First-principles data

a free-standing (011) film of 6 cation layers cut from polar orthorhombic (Pca21) HfO2, polar axis c, with 3 H2O taken up on each face and 1 × (H⁺ taken off on the positive face and H⁺ added on the negative face) per 37 Å² cell by r2SCAN+rVV10 (remark: not checked against measurements) → average Bader charge per cation in cation layer 1 from the P+ surface 2.66 e, average Bader charge per cation in cation layer 2 from the P+ surface 2.67 e, average Bader charge per cation in cation layer 3 from the P+ surface 2.66 e, average Bader charge per cation in cation layer 4 from the P+ surface 2.66 e, average Bader charge per cation in cation layer 5 from the P+ surface 2.67 e, average Bader charge per cation in cation layer 6 from the P+ surface 2.65 e
unsupported 4-cation-layer Hf<sub>0.5</sub>Zr<sub>0.5</sub>O<sub>2</sub> (101) slab cleaved from the tetragonal P42/nmc phase, clean slab, Hf and Zr on alternating planes, indexed to a 3.6 × 3.6 × 5.2 Å bulk cell by r2SCAN+rVV10 (remark: not checked against measurements) → average Bader charge per cation in cation layer 1 from the higher-E<sub>vac</sub> surface 2.67 e, average Bader charge per cation in cation layer 2 from the higher-E<sub>vac</sub> surface 2.69 e, average Bader charge per cation in cation layer 3 from the higher-E<sub>vac</sub> surface 2.69 e, average Bader charge per cation in cation layer 4 from the higher-E<sub>vac</sub> surface 2.67 e
a free-standing (100) film of 6 cation layers cut from antipolar orthorhombic (Pbca) ZrO2, indexed on a 10.1 × 5.3 × 5.1 Å cell, 2×1 cell, bare by r2SCAN+rVV10 (remark: not checked against measurements) → cation Bader charge averaged over cation layer 1 on both sides (layer 1 = outermost) 2.60 e, cation Bader charge averaged over cation layer 2 on both sides (layer 1 = outermost) 2.67 e, cation Bader charge averaged over cation layer 3 on both sides (layer 1 = outermost) 2.68 e